DFT results

When the neutral complex [Ge(C2H4NO2)(OH)3(H2O)] in water (distorted octahedral, singlet, ligand bound by 1 amine N and 1 carboxyl O; ligand, in any protonation state: glycinate) is calculated with B3LYP-D4/C-PCM with no outer waters, the Ge–O(carboxyl) distance is 1.954 Å, the Ge–N coordination bond length for the ligand's amine group is 2.058 Å, the minimum Ge–OH bond distance is 1.824 Å, the maximum Ge–OH bond distance is 1.835 Å and the Ge–OH2 bond length is 2.280 Å.

When aqueous [Ge(C3H2O4)(OH)4]²⁻ (trigonal bipyramidal, singlet, ligand bound by 1 carboxyl O; ligand, in any protonation state: malonate) is calculated with B3LYP-D4/C-PCM with no outer waters, the Ge–O(carboxyl) distance is 2.149 Å, the minimum Ge–OH bond distance is 1.790 Å and the maximum Ge–OH bond distance is 1.837 Å.